Relaxed structures from a DFT study of interstitial Be at the 30° Shockley partial in Si (Fd-3m)

They can include metastable forms and reference structures, such as a clean host or a free molecule. Learned potentials proposed many of the starting structures, and made any amorphous part.

The defect in the dipole's cell (BeSi576), relaxed in r2SCAN:
577
Lattice="20.5541 -18.8822 0.9265 19.5229 18.8822 -0.7957 0 0 15.3992" pbc="T T T"
Si 11.989 9.019 -0.335
Si 27.568 9.822 -0.257
Si 16.502 5.883 -0.161
Si 25.387 6.668 -0.172
Si 25.363 9.017 -0.182
Si 14.235 9.786 -0.227
Si 14.257 12.145 -0.224
Si 21.025 2.74 -0.05
Si 16.554 3.528 -0.091
Si 23.234 3.528 -0.073
Si 23.177 5.881 -0.126
Si 18.726 6.666 -0.129
Si 18.705 9.023 -0.146
Si 20.929 9.804 -0.137
Si 20.935 12.162 -0.108
Si 23.155 12.947 -0.13
Si 16.485 12.957 -0.119
Si 16.528 15.327 -0.07
Si 23.186 15.303 -0.064
Si 18.781 16.109 -0.013
Si 12.379 -0.411 0.141
Si 14.552 0.388 0.066
Si 21.125 0.386 0.057
Si 25.757 -2.75 0.234
Si 12.42 -2.777 0.268
Si 10.285 -6.032 0.442
Si 10.281 -3.724 0.44
Si 30.254 -3.536 0.368
Si 30.28 -5.9 0.479
Si 8.047 -6.728 0.56
Si 5.871 -2.776 0.674
Si 32.491 -2.81 0.654
Si 5.948 -0.395 0.852
Si 3.783 0.406 0.946
Si 39.535 -0.407 1.086
Si 37.335 0.39 1.126
Si 4.063 2.76 1.168
Si 6.33 3.524 1.246
Si 6.373 5.887 1.318
Si 32.885 -0.549 1.407
Si 33.133 3.64 1.484
Si 33.133 5.976 1.496
Si 8.622 6.636 1.513
Si 28.708 6.713 1.619
Si 28.691 9.052 1.639
Si 10.867 9.82 1.563
Si 9.183 -0.624 1.72
Si 10.95 2.691 1.678
Si 30.949 2.83 1.678
Si 13.136 5.875 1.672
Si 26.512 5.893 1.741
Si 15.369 6.661 1.748
Si 15.356 9.022 1.72
Si 13.175 3.513 1.757
Si 26.561 3.54 1.791
Si 19.845 5.88 1.805
Si 22.063 6.662 1.798
Si 22.038 9.015 1.785
Si 17.585 9.809 1.775
Si 24.254 9.797 1.752
Si 24.252 12.146 1.776
Si 17.6 12.171 1.803
Si 19.831 12.952 1.825
Si 28.876 -0.378 1.934
Si 24.49 0.388 1.936
Si 17.684 2.742 1.857
Si 24.361 2.742 1.851
Si 19.902 3.525 1.864
Si 19.875 15.31 1.899
Si 22.103 16.106 1.884
Si 15.599 -0.399 2.039
Si 22.282 -0.4 1.973
Si 11.245 0.366 2.038
Si 17.806 0.39 2
Si 17.963 -16.112 2.116
Si 20.191 -15.319 2.093
Si 20.181 -3.532 2.108
Si 15.725 -2.752 2.128
Si 22.399 -2.752 2.11
Si 20.24 -12.958 2.161
Si 22.471 -12.179 2.171
Si 15.827 -12.142 2.217
Si 15.825 -9.796 2.238
Si 22.486 -9.819 2.198
Si 18.042 -9.016 2.198
Si 24.719 -9.044 2.24
Si 18.018 -6.665 2.181
Si 24.708 -6.681 2.216
Si 13.57 -5.902 2.248
Si 20.236 -5.886 2.167
Si 13.526 -3.55 2.195
Si 26.899 -3.534 2.198
Si 29.123 -2.716 2.239
Si 26.939 -5.897 2.284
Si 9.165 -2.883 2.331
Si 30.975 0.556 2.292
Si 29.192 -9.868 2.391
Si 11.387 -9.058 2.36
Si 11.373 -6.721 2.378
Si 31.427 -6.688 2.437
Si 6.94 -5.958 2.504
Si 6.957 -3.62 2.549
Si 33.691 -5.988 2.624
Si 33.65 -3.614 2.593
Si 7.252 0.363 2.701
Si 35.957 -2.783 2.8
Si 2.712 -0.408 2.865
Si 0.524 0.404 2.92
Si 36.222 -0.333 3.072
Si 34.103 0.765 3.142
Be 34.049 -1.401 3.161
Si 7.476 2.703 3.153
Si 34.26 3.045 3.436
Si 32.028 6.733 3.446
Si 9.748 3.429 3.535
Si 29.812 3.698 3.547
Si 9.752 5.819 3.472
Si 11.989 9.022 3.518
Si 29.798 6.012 3.552
Si 11.988 6.643 3.571
Si 14.229 9.804 3.633
Si 27.584 9.808 3.591
Si 14.32 2.734 3.724
Si 27.668 2.762 3.715
Si 16.496 5.88 3.691
Si 23.187 5.88 3.721
Si 18.722 6.665 3.721
Si 25.398 6.671 3.673
Si 18.704 9.023 3.702
Si 25.37 9.021 3.666
Si 20.929 9.806 3.711
Si 14.249 12.171 3.655
Si 20.941 12.164 3.739
Si 23.164 12.949 3.716
Si 16.483 12.963 3.725
Si 27.722 0.395 3.827
Si 21.033 2.741 3.797
Si 16.547 3.523 3.761
Si 23.243 3.526 3.773
Si 16.526 15.33 3.81
Si 23.208 15.307 3.779
Si 18.773 16.116 3.831
Si 18.962 -0.396 3.915
Si 25.544 -0.398 3.907
Si 14.44 0.385 3.947
Si 21.167 0.389 3.894
Si 21.278 -16.111 4.009
Si 23.521 -15.32 4.028
Si 19.059 -2.749 4.023
Si 12.226 -0.429 4.048
Si 16.967 -15.227 4.078
Si 23.578 -12.96 4.099
Si 16.953 -12.889 4.128
Si 19.167 -12.13 4.097
Si 19.161 -9.783 4.122
Si 21.383 -9.016 4.12
Si 21.358 -6.664 4.102
Si 16.904 -5.887 4.108
Si 23.582 -5.891 4.125
Si 16.85 -3.536 4.052
Si 23.53 -3.537 4.057
Si 12.413 -2.774 4.125
Si 25.751 -2.747 4.089
Si 25.821 -12.186 4.16
Si 25.846 -9.818 4.179
Si 14.715 -9.021 4.175
Si 14.693 -6.674 4.161
Si 28.097 -6.654 4.236
Si 30.335 -3.44 4.225
Si 12.507 -9.821 4.259
Si 28.088 -9.038 4.288
Si 10.242 -5.911 4.299
Si 30.341 -5.835 4.329
Si 10.221 -3.551 4.303
Si 8.044 -6.727 4.411
Si 5.912 -2.794 4.515
Si 32.63 -2.71 4.572
Si 6.128 -0.433 4.639
Si 3.92 0.391 4.75
Si 30.955 0.606 4.723
Si 39.482 -0.398 4.958
Si 33.051 -0.316 5.047
Si 37.291 0.42 5.044
Si 4.084 2.755 5.008
Si 6.347 3.519 5.078
Si 6.387 5.888 5.159
Si 30.948 2.864 5.392
Si 33.118 3.707 5.366
Si 33.13 6.026 5.377
Si 8.633 6.646 5.357
Si 10.877 9.842 5.415
Si 10.923 2.677 5.543
Si 13.128 5.864 5.526
Si 28.704 6.715 5.513
Si 28.69 9.054 5.511
Si 13.16 3.497 5.612
Si 26.554 3.542 5.639
Si 26.506 5.895 5.596
Si 15.363 6.655 5.599
Si 22.065 6.661 5.643
Si 15.354 9.018 5.569
Si 22.038 9.014 5.632
Si 17.585 9.807 5.621
Si 24.253 9.795 5.6
Si 24.247 12.143 5.63
Si 17.603 12.17 5.646
Si 28.999 -0.36 5.692
Si 17.69 2.741 5.701
Si 24.355 2.744 5.708
Si 19.905 3.526 5.71
Si 19.848 5.881 5.651
Si 19.834 12.953 5.669
Si 19.881 15.312 5.736
Si 22.113 16.107 5.721
Si 15.634 -0.4 5.844
Si 22.257 -0.4 5.85
Si 17.832 0.39 5.819
Si 24.457 0.39 5.827
Si 17.972 -16.094 5.989
Si 20.198 -15.306 5.954
Si 20.245 -12.947 6.015
Si 22.474 -12.167 6.026
Si 22.493 -9.807 6.049
Si 18.017 -6.661 6.037
Si 20.235 -5.884 6.021
Si 13.532 -3.554 6.043
Si 20.179 -3.532 5.961
Si 26.927 -3.512 6.042
Si 15.73 -2.753 5.969
Si 22.395 -2.752 5.963
Si 11.088 0.347 5.988
Si 15.834 -12.129 6.073
Si 15.827 -9.785 6.094
Si 18.045 -9.01 6.053
Si 24.726 -9.03 6.092
Si 24.719 -6.667 6.064
Si 13.574 -5.905 6.091
Si 26.954 -5.879 6.133
Si 29.168 -2.693 6.102
Si 29.203 -9.853 6.24
Si 11.386 -9.059 6.189
Si 11.376 -6.724 6.181
Si 31.446 -6.654 6.298
Si 9.139 -2.874 6.31
Si 6.934 -5.962 6.358
Si 6.938 -3.624 6.427
Si 33.687 -5.883 6.487
Si 33.726 -3.503 6.547
Si 35.987 -2.75 6.672
Si 2.77 -0.405 6.659
Si 0.578 0.405 6.728
Si 7.088 0.392 6.653
Si 9.139 -0.621 6.963
Si 36.168 -0.389 6.955
Si 7.448 2.722 7.022
Si 33.983 0.46 7.081
Si 34.178 2.818 7.226
Si 9.746 5.828 7.325
Si 32.021 6.758 7.319
Si 9.733 3.44 7.39
Si 29.861 3.543 7.396
Si 29.835 5.908 7.4
Si 11.985 6.646 7.419
Si 11.992 9.026 7.365
Si 27.569 9.821 7.441
Si 16.504 5.879 7.536
Si 25.388 6.668 7.525
Si 25.363 9.017 7.517
Si 14.231 9.812 7.476
Si 14.252 12.184 7.491
Si 27.862 0.419 7.634
Si 14.334 2.732 7.569
Si 21.025 2.741 7.648
Si 27.669 2.765 7.561
Si 16.556 3.525 7.607
Si 23.234 3.528 7.625
Si 23.177 5.881 7.572
Si 18.727 6.666 7.569
Si 18.705 9.024 7.551
Si 20.929 9.805 7.56
Si 20.934 12.163 7.589
Si 23.155 12.947 7.567
Si 16.495 12.955 7.573
Si 23.185 15.304 7.633
Si 25.647 -0.396 7.726
Si 16.554 15.314 7.651
Si 18.796 16.109 7.68
Si 12.379 -0.412 7.841
Si 18.92 -0.397 7.776
Si 14.552 0.387 7.765
Si 21.125 0.388 7.755
Si 21.297 -16.11 7.855
Si 16.877 -15.292 7.928
Si 23.536 -15.322 7.87
Si 23.586 -12.962 7.944
Si 19.14 -12.161 7.949
Si 16.841 -3.532 7.904
Si 23.538 -3.533 7.902
Si 19.05 -2.749 7.874
Si 25.766 -2.746 7.934
Si 16.917 -12.937 7.984
Si 25.827 -12.193 8.005
Si 19.15 -9.805 7.972
Si 25.848 -9.824 8.026
Si 14.707 -9.02 8.03
Si 21.375 -9.026 7.971
Si 14.682 -6.673 8.017
Si 21.358 -6.669 7.95
Si 16.894 -5.884 7.961
Si 23.585 -5.891 7.973
Si 12.419 -2.779 7.968
Si 12.487 -9.787 8.123
Si 28.086 -9.042 8.138
Si 28.089 -6.661 8.089
Si 10.285 -6.033 8.145
Si 10.28 -3.725 8.141
Si 30.33 -3.444 8.114
Si 30.325 -5.837 8.186
Si 8.046 -6.729 8.259
Si 5.87 -2.776 8.372
Si 32.595 -2.701 8.483
Si 5.947 -0.395 8.55
Si 3.783 0.408 8.644
Si 39.553 -0.406 8.777
Si 37.367 0.405 8.842
Si 4.066 2.762 8.869
Si 6.334 3.527 8.945
Si 32.826 -0.369 8.997
Si 6.378 5.892 9.018
Si 33.119 3.621 9.187
Si 33.135 5.96 9.21
Si 8.627 6.643 9.212
Si 28.704 6.716 9.321
Si 28.688 9.055 9.341
Si 10.876 9.834 9.263
Si 9.181 -0.624 9.419
Si 10.95 2.691 9.376
Si 30.913 2.874 9.372
Si 13.138 5.873 9.369
Si 26.508 5.895 9.441
Si 15.371 6.657 9.441
Si 15.36 9.016 9.409
Si 13.175 3.511 9.455
Si 26.556 3.542 9.492
Si 19.845 5.882 9.505
Si 22.063 6.662 9.498
Si 22.037 9.016 9.484
Si 17.588 9.806 9.472
Si 24.254 9.797 9.451
Si 24.25 12.147 9.475
Si 17.602 12.166 9.501
Si 19.832 12.951 9.523
Si 28.838 -0.378 9.644
Si 24.485 0.389 9.633
Si 17.686 2.74 9.555
Si 24.357 2.743 9.551
Si 19.903 3.526 9.563
Si 19.88 15.308 9.598
Si 22.106 16.104 9.584
Si 15.6 -0.399 9.739
Si 22.278 -0.4 9.671
Si 11.244 0.365 9.737
Si 17.808 0.389 9.699
Si 17.97 -16.107 9.819
Si 20.195 -15.314 9.793
Si 20.179 -3.534 9.806
Si 15.725 -2.751 9.828
Si 22.395 -2.752 9.805
Si 20.243 -12.957 9.862
Si 22.473 -12.177 9.872
Si 15.824 -12.147 9.925
Si 15.823 -9.799 9.942
Si 22.488 -9.817 9.898
Si 18.039 -9.02 9.9
Si 24.72 -9.041 9.94
Si 18.016 -6.668 9.882
Si 24.709 -6.679 9.914
Si 20.234 -5.888 9.867
Si 13.526 -3.548 9.896
Si 26.902 -3.53 9.9
Si 13.569 -5.9 9.951
Si 26.94 -5.893 9.987
Si 9.163 -2.882 10.031
Si 29.125 -2.709 9.972
Si 30.897 0.613 9.981
Si 29.201 -9.856 10.091
Si 11.383 -9.05 10.074
Si 11.371 -6.715 10.086
Si 31.448 -6.665 10.143
Si 6.939 -5.959 10.203
Si 6.954 -3.62 10.248
Si 33.695 -5.907 10.335
Si 33.737 -3.538 10.392
Si 7.249 0.362 10.4
Si 36.004 -2.772 10.506
Si 2.715 -0.409 10.564
Si 0.527 0.398 10.621
Si 36.282 -0.418 10.75
Si 34.116 0.376 10.877
Si 7.476 2.701 10.852
Si 34.201 2.76 11.058
Si 9.747 3.426 11.233
Si 9.752 5.816 11.17
Si 32.031 6.716 11.155
Si 11.991 9.015 11.214
Si 29.8 3.712 11.264
Si 29.792 6.021 11.258
Si 11.988 6.638 11.267
Si 14.234 9.787 11.319
Si 27.582 9.808 11.293
Si 14.254 12.147 11.334
Si 14.32 2.734 11.422
Si 27.659 2.766 11.419
Si 16.497 5.877 11.386
Si 23.186 5.881 11.421
Si 18.722 6.665 11.421
Si 25.397 6.673 11.375
Si 18.704 9.024 11.403
Si 25.368 9.023 11.367
Si 20.929 9.806 11.411
Si 20.94 12.164 11.439
Si 16.486 12.946 11.427
Si 23.163 12.949 11.417
Si 27.699 0.398 11.54
Si 21.034 2.742 11.498
Si 16.548 3.521 11.458
Si 23.244 3.526 11.476
Si 16.536 15.306 11.505
Si 23.205 15.306 11.482
Si 18.776 16.103 11.536
Si 18.962 -0.396 11.615
Si 25.527 -0.402 11.607
Si 14.441 0.385 11.646
Si 21.167 0.389 11.595
Si 21.277 -16.116 11.709
Si 23.518 -15.324 11.728
Si 19.059 -2.749 11.723
Si 12.226 -0.427 11.747
Si 16.883 -15.313 11.768
Si 16.918 -12.955 11.828
Si 23.576 -12.965 11.799
Si 19.137 -12.17 11.795
Si 19.145 -9.813 11.82
Si 21.368 -9.034 11.819
Si 21.348 -6.677 11.8
Si 16.903 -5.889 11.808
Si 23.573 -5.901 11.823
Si 16.85 -3.537 11.752
Si 23.517 -3.544 11.752
Si 12.412 -2.772 11.825
Si 25.734 -2.753 11.784
Si 25.818 -12.192 11.86
Si 25.841 -9.825 11.878
Si 14.713 -9.024 11.877
Si 14.692 -6.675 11.863
Si 28.087 -6.67 11.937
Si 12.509 -9.832 11.964
Si 28.081 -9.049 11.988
Si 10.238 -5.905 12.002
Si 30.324 -5.853 12.03
Si 10.219 -3.546 12.005
Si 30.332 -3.466 11.954
Si 8.043 -6.727 12.112
Si 5.91 -2.795 12.217
Si 32.614 -2.747 12.31
Si 6.126 -0.433 12.341
Si 30.941 0.596 12.439
Si 3.917 0.387 12.452
Si 39.489 -0.411 12.663
Si 37.299 0.396 12.73
Si 4.081 2.751 12.708
Si 32.982 -0.431 12.786
Si 6.344 3.513 12.778
Si 6.382 5.88 12.858
Si 33.143 3.593 13.015
Si 30.939 2.851 13.094
Si 33.144 5.938 13.055
Si 8.629 6.634 13.056
Si 10.869 9.823 13.11
Si 10.922 2.677 13.242
Si 13.127 5.862 13.224
Si 28.703 6.717 13.222
Si 28.69 9.055 13.214
Si 13.159 3.496 13.31
Si 26.555 3.546 13.346
Si 26.505 5.898 13.298
Si 15.364 6.648 13.294
Si 22.064 6.661 13.344
Si 15.357 9.008 13.26
Si 22.037 9.014 13.333
Si 17.584 9.806 13.326
Si 24.252 9.795 13.301
Si 24.246 12.144 13.33
Si 28.983 -0.369 13.392
Si 17.689 2.743 13.402
Si 24.356 2.743 13.411
Si 19.905 3.526 13.41
Si 19.847 5.881 13.352
Si 17.602 12.169 13.352
Si 19.834 12.95 13.373
Si 19.878 15.308 13.444
Si 22.11 16.105 13.428
Si 15.634 -0.399 13.544
Si 17.832 0.392 13.52
Si 24.454 0.389 13.532
Si 20.181 -15.319 13.649
Si 22.255 -0.401 13.552
Si 17.954 -16.117 13.676
Si 20.234 -12.961 13.713
Si 22.464 -12.177 13.724
Si 22.483 -9.818 13.747
Si 18.014 -6.67 13.736
Si 20.231 -5.89 13.72
Si 13.533 -3.552 13.742
Si 20.176 -3.536 13.661
Si 26.894 -3.526 13.735
Si 15.731 -2.752 13.669
Si 22.392 -2.755 13.662
Si 11.088 0.347 13.688
Si 15.826 -12.154 13.767
Si 15.823 -9.804 13.791
Si 18.038 -9.023 13.75
Si 24.716 -9.042 13.791
Si 24.707 -6.679 13.762
Si 13.574 -5.904 13.79
Si 26.939 -5.895 13.831
Si 29.119 -2.713 13.788
Si 29.196 -9.868 13.939
Si 11.386 -9.058 13.886
Si 11.376 -6.723 13.878
Si 31.435 -6.682 13.994
Si 9.138 -2.871 14.011
Si 6.933 -5.961 14.059
Si 6.938 -3.624 14.128
Si 33.692 -5.952 14.168
Si 33.712 -3.605 14.217
Si 35.956 -2.774 14.349
Si 2.766 -0.408 14.366
Si 0.57 0.396 14.434
Si 7.087 0.391 14.354
Si 36.144 -0.412 14.629
Si 9.139 -0.62 14.665
Si 7.446 2.72 14.722
Si 33.939 0.367 14.845
Si 34.163 2.745 14.937
Si 9.744 5.823 15.025
Si 32.03 6.732 14.987
Si 9.732 3.437 15.09
Si 29.88 3.53 15.109
Si 29.841 5.896 15.101
Si 11.983 6.641 15.119
Si 27.866 0.419 15.338
Si 14.333 2.734 15.269
Si 27.68 2.764 15.263
Si 25.651 -0.398 15.43
Si 18.92 -0.397 15.477
Si 21.286 -16.118 15.551
Si 16.855 -15.323 15.621
Si 23.526 -15.331 15.568
Si 23.576 -12.973 15.642
Si 19.131 -12.173 15.647
Si 16.841 -3.533 15.603
Si 23.531 -3.537 15.603
Si 19.05 -2.749 15.574
Si 16.908 -12.961 15.679
Si 25.816 -12.209 15.704
Si 19.145 -9.815 15.67
Si 25.831 -9.846 15.725
Si 14.708 -9.025 15.724
Si 21.37 -9.033 15.67
Si 14.682 -6.676 15.713
Si 21.355 -6.675 15.65
Si 16.894 -5.886 15.658
Si 23.582 -5.895 15.673
Si 12.493 -9.807 15.805
Si 28.064 -9.075 15.836
Si 28.059 -6.707 15.785
